Compound  Space group  Case  Functional  E_form [eV]
Sn2Si4C3Ge3  P1  neutral Si-on-Sn antisite (next to 1 C), 24-atom cell, from the pure elements  PBEsol  -0.7